Calculated properties

At the r2SCAN level, a two-dimensional structure of MnFeP₂Se₆ (cell parameters taken from MnFeP₂S₆) shows a valence band maximum below the vacuum level of 4.89 eV.